TiCo4Pt in F-43m
functional: SevenNet-l3i5 (machine-learned potential)
remark: without LO-TO splitting
top zone-centre optical mode: 362 cm-1